Calculated properties

| compound | space group | theory | mean atomic volume [Å3/atom] |
|---|---|---|---|
| orthorhombic SrCaSe2S2 | Pnc2, No. 30 | r2SCAN | 24 |